First-principles data

vdW-DF-cx predicts that MnCo₄Ni [P2/m] has a magnetization M of 1.68 μ_B/atom.
LDA gives Fe₃Si₄ [C2/m] (↑↓↑↓ spin stacking of (010) planes) a theoretical bandgap energy of 0.00 eV.
rVV10 predicts that C₂₁H₁₂OSe₂ [P2/c] (remark: doubtful: the cells may differ in a second way, such as a distortion that only some of them made, so their differences needn't come from the stated change) has a cell volume per atom of 10.6 Å3/atom.
GGA-PBEsol gives CoPt₅Si₃ [I4̄m2] a lowest optical phonon frequency at Γ (imaginary shown as negative) of 73.68 cm^-1.
HSE gives K₃Ba₆Bi₂SbO₃ [C2/m] a theoretical bandgap energy of 0.74 eV.
revTPSS predicts that VHf₂TaSi₄ [Pmmm] (under 6 GPa pressure) has an electronic DOS in a window of about ±0.2 eV centered on the Fermi energy of 0.472 states/eV per atom.
rev-vdW-DF2 gives Sn5S6Te4 [P3m1] a cell volume per atom of 26.2 Å3/atom.
N12-SX gives K2Al2S3Te [C2] a theoretical lowest direct bandgap of 4.362 eV.
r²SCAN gives BaCdNH [P63mc] an orientationally averaged effective hole mass (harmonic average) of 1.203 m_0 and a median optical transition energy E_med of 4.511 eV.
GGA-PBEsol predicts that W5Si3 [I4/mcm] (at 12 GPa) has a cell volume per atom of 13.6 Å3/atom.
HSE gives Mg₅HgS₄Se₂ [P3m1] (-1.5% (112̄0) biaxial strain) a theoretical lowest direct bandgap of 2.231 eV, a median optical transition energy E_med of 7.562 eV, a strain energy per atom of 2.634 meV per atom and a mean in-plane stress (negative in compression) of -1.110 GPa.
HSEsol+SOC predicts that TiNbSb [I4/mmm] has a theoretical bandgap energy of 0.00 eV.
HSE predicts that Ag₂MnWO₆ [R3] has a theoretical bandgap energy of 2.63 eV.
HSE gives LiCuSe [P6₃/mmc] a theoretical lowest direct bandgap of 1.681 eV.
HSE predicts that Pb₃Zn₂CdS₃Se₃ [Cm] has a ⟨d_NN⟩ (Pb site, 4-fold coordination) of 2.882 angstrom.
r²SCAN gives Cd₃Sn₂SeTe₄ [R3m] a crystallographic density D_x of 6.748 g/cm3, an average nearest-neighbour interatomic distance of 3.034 angstrom, an a-axis lattice constant of 4.331 angstrom, a c of 52.90 angstrom and a ⟨d_NN⟩ (Cd site, 6-fold coordination) of 3.011 angstrom.
GLLB-SC gives cubic double perovskite Sr₂AlNbO₆ (+3.6% uniaxial deformation along [111], cell otherwise fixed) a theoretical bandgap energy of 5.40 eV.
HSE predicts that CuZrP2 [P4/nmm] (at 3 GPa) has a theoretical bandgap energy of 0.00 eV.
GGA-PBEsol predicts that Pt₆CoSi₇ [P4/mmm] has an E_form of -0.31 eV per atom.
WC gives a free-standing 2D crystal of Ge₂SSe an E_vac − E_CBM of 3.38 eV.
r²SCAN predicts that FrK2AgAu2As2 [C2/m] has an E_form of -0.56 eV per atom.
vdW-DF2 predicts that ScNiGa [P-62m] has a theoretical bandgap energy of 0.00 eV.
r2SCAN-L gives LaP₂ [Fm3̄m] an electronic DOS in a window of about ±0.2 eV centered on the Fermi energy of 1.134 states/eV per atom and an average electron speed at the Fermi level of 4.904 10⁵ m/s.
GGA-PBEsol predicts that CsK2MnSe4 [I-42m] (spins up-up-down) has an average nearest-neighbour interatomic distance of 2.638 angstrom.